Calculations on Cu3NiSe2S2 (space group Cmm2) with PET-OMat-S (machine-learned potential) yield a shear modulus (Hill average) of 14.94 GPa, a Young's modulus (Hill average) of 38.22 GPa, a Poisson's ratio (Hill average) of 0.280, a longitudinal speed of sound in a polycrystal of 3.139 km/s, a transverse speed of sound in a polycrystal of 1.736 km/s and an elastic Debye temperature of 213.1 K.
With EAM (force field), we obtain for Ag5Al4 (space group #193) a shear modulus (Hill average) of 15.02 GPa, a Young's modulus (Hill average) of 42.62 GPa, an energy relative to the P-1 structure of 60.88 meV/atom and a Poisson's ratio (Hill average) of 0.419.
With PET-OMat-S (machine-learned potential), we obtain for RhRu5 (space group #65) a shear modulus (Hill average) of 174.5 GPa, a Young's modulus (Hill average) of 435.0 GPa, a Poisson's ratio (Hill average) of 0.246, a longitudinal speed of sound in a polycrystal of 6.528 km/s, a transverse speed of sound in a polycrystal of 3.788 km/s and an elastic Debye temperature of 521.2 K.
With PET-OMAD-S (machine-learned potential), we obtain for CdMg4S3Te2 (space group #44) a shear modulus (Hill average) of 14.77 GPa, a Young's modulus (Hill average) of 40.04 GPa, a Poisson's ratio (Hill average) of 0.356, a longitudinal speed of sound in a polycrystal of 4.349 km/s, a transverse speed of sound in a polycrystal of 2.058 km/s and an elastic Debye temperature of 230.6 K.
With PET-OMat-S (machine-learned potential), we obtain for SnCd3S4 (space group #6) a shear modulus (Hill average) of 7.07 GPa, a Young's modulus (Hill average) of 19.85 GPa, a Poisson's ratio (Hill average) of 0.403, a longitudinal speed of sound in a polycrystal of 3.140 km/s, a transverse speed of sound in a polycrystal of 1.266 km/s and an elastic Debye temperature of 141.4 K.
Calculations on Ti2CrRu (space group #225) with SevenNet-l3i5 (machine-learned potential) yield a shear modulus (Hill average) of 42.69 GPa, a Young's modulus (Hill average) of 119.1 GPa, an elastic constant C11 of 277.2 GPa, an elastic constant C12 of 146.7 GPa, an elastic constant C44 of 31.91 GPa and a Poisson's ratio (Hill average) of 0.396.
Calculations on Pd6CdSb (space group P4/mmm) with PET-OMAD-S (machine-learned potential) yield a shear modulus (Hill average) of 50.62 GPa, a Young's modulus (Hill average) of 137.5 GPa, an elastic constant C11 of 247.2 GPa, an elastic constant C12 of 99.32 GPa, an elastic constant C13 of 139.2 GPa and an elastic constant C33 of 205.8 GPa.
With PET-OMat-S+D3(BJ) (machine-learned potential), we obtain for CdGa2GeAs4 (space group #121) a shear modulus (Hill average) of 29.97 GPa, a Young's modulus (Hill average) of 77.22 GPa, an elastic constant C11 of 89.20 GPa, an elastic constant C12 of 47.80 GPa, an elastic constant C13 of 47.67 GPa and an elastic constant C33 of 82.81 GPa.
With GGA-PBEsol, we obtain for MnAl2SnO6 (space group #146) a shear modulus (Hill average) of 97.14 GPa, a Young's modulus (Hill average) of 248.8 GPa, an elastic constant C11 of 367.8 GPa, an elastic constant C12 of 158.2 GPa, an elastic constant C13 of 100.1 GPa and an elastic constant C33 of 281.3 GPa.
Calculations on KTaO3 (space group Pm-3m) (started as Pm-3m) with r²SCAN yield a shear modulus (Hill average) of 135.0 GPa, a Young's modulus (Hill average) of 333.6 GPa, an elastic constant C11 of 462.9 GPa, an elastic constant C12 of 84.03 GPa and an elastic constant C44 of 107.3 GPa. In the lab, it shows a shear modulus of 124 GPa, a Young's modulus of 316 GPa, a C11 of 393.6 GPa, a C12 of 103 GPa (cubic, single crystal, 298 K) and a C44 of 109 GPa (cubic, single crystal, 298 K).
Calculations on WCuAl (space group #74) with GGA-PBEsol yield a shear modulus (Hill average) of 132.4 GPa, a Young's modulus (Hill average) of 330.3 GPa, a Poisson's ratio (Hill average) of 0.247, a longitudinal speed of sound in a polycrystal of 5.861 km/s, a transverse speed of sound in a polycrystal of 3.395 km/s and an elastic Debye temperature of 474.4 K.
Calculations on NbCoCu4 (space group #216) (in the unit cell of NbIrCu4) with HSE (remark: doubtful) yield a shear modulus (Hill average) of 79.35 GPa, a Young's modulus (Hill average) of 205.5 GPa, an elastic constant C11 of 259.9 GPa, an elastic constant C12 of 120.4 GPa, an elastic constant C44 of 86.51 GPa and a Poisson's ratio (Hill average) of 0.295.
With PET-OMat-S (machine-learned potential), we obtain for Fe2NiZnN (space group P4/mmm) a shear modulus (Hill average) of 73.80 GPa, a Young's modulus (Hill average) of 190.8 GPa, an elastic constant C11 of 300.8 GPa, an elastic constant C12 of 67.84 GPa, an elastic constant C13 of 88.52 GPa and an elastic constant C33 of 291.6 GPa.
Calculations on In4GaB2As7 (space group #44) with MACE-MPA-0 (machine-learned potential) yield a shear modulus (Hill average) of 24.10 GPa, a Young's modulus (Hill average) of 63.64 GPa, a Poisson's ratio (Hill average) of 0.321, a Vickers hardness (empirical estimate) of 3.639 GPa, a longitudinal speed of sound in a polycrystal of 4.137 km/s and a transverse speed of sound in a polycrystal of 2.127 km/s.
Calculations on Nb5Ni2 (space group #139) with GGA-PBEsol (remark: doubtful) yield a shear modulus (Hill average) of 44.10 GPa, a Young's modulus (Hill average) of 123.0 GPa, a Poisson's ratio (Hill average) of 0.395, a longitudinal speed of sound in a polycrystal of 5.341 km/s, a transverse speed of sound in a polycrystal of 2.230 km/s and an elastic Debye temperature of 300.8 K.
With PET-OMat-S (machine-learned potential), we obtain for BaLaFe2O6 (space group #123) a shear modulus (Hill average) of 80.16 GPa, a Young's modulus (Hill average) of 202.6 GPa, an elastic constant C11 of 219.3 GPa, an elastic constant C12 of 108.3 GPa, an elastic constant C13 of 98.08 GPa and an elastic constant C33 of 237.2 GPa.